Formula, Symmetry, Case, Functional, Remark, Result
Ba2SrTi3O9, Cmmm, at p = 5 GPa, PW91, doubtful, hole mass (harmonic mean over directions) 1.129 m_e
CsRbCd2F6, Fm-3m, "+2% [111] uniaxial strain, lateral dimensions fixed", PW91, doubtful, hole mass (harmonic mean over directions) 1.043 m_e
Sr2OCl2, Cmmm, in the Ba2OCl2 lattice, r2SCAN meta-GGA, doubtful, hole mass (harmonic mean over directions) 2.764 m_e
W2Se3Te, Imm2, -1.2% biaxial strain in the (010) plane, PBE+D3(BJ), -, "hole mass (harmonic mean over directions) 1.392 m_e; energy relative to the unstrained cell 4.179 meV/atom; mean in-plane stress, positive in tension -2.644 GPa"